Compound & Space group & Case & Functional & Remark & Result \\
\hline
MoAsF6 & R-3 & - & MACE-MPA-0 (machine-learned potential) & - & wavenumber of the lowest-lying optical phonon at the Brillouin zone centre (negative if imaginary) 100.1 cm-1 \\
orthorhombic RuAlTa & Pmma, orthorhombic & - & DFT (PBEsol) & - & enthalpy of formation -0.30 eV/atom \\
rhombohedral HgNa$_{4}$P$_{2}$ & R$\bar{3}$m, rhombohedral & -1.5% strain applied along the [0001] axis & PBEsol+D3(BJ) & doubtful & effective mass of electrons 0.70 m_0 \\
tetragonal Cs$_{2}$GeCl$_{3}$Br & I4mm, tetragonal & - & DFT-LDA & - & atomic volume 31.9 A^3/atom \\
orthorhombic strontium trisulfide (SrS$_{3}$) & Aea2, orthorhombic & -2.4% equibiaxial strain in (001) & DFT-LDA & - & hole eff. mass (directional harmonic avg.) 0.593 m_0; ΔE vs. the undeformed cell 6.298 meV/atom; avg. in-plane stress (+ = tension) -1.784 GPa \\
trigonal Au$_{2}$Pd$_{2}$AgNi & P3m1, trigonal & - & DFT-LDA & doubtful & spin polarization around the Fermi energy -30.22 % \\
cubic Ga$_{4}$As$_{3}$Bi & P$\bar{4}$3m, cubic & - & DFT (PBEsol) & - & a 5.850 Å; D$_{calc}$ 5.909 g cm⁻³; average nearest-neighbor distance 2.517 Å; minimum first-shell distance around Bi 2.645 Å; distance from Bi to its farthest first-shell neighbor 2.645 Å \\
orthorhombic Ga$_{5}$Cd$_{3}$Mg & Fmm2, orthorhombic & sheared by +1.2% between the [100] and [001] axes & DFT (PBEsol) & - & density of states within about 0.2 eV of the Fermi energy 0.360 states/eV per atom; ΔE vs. the undeformed cell 0.098 meV/atom; shear stress σ$_{s}$ 0.162 GPa \\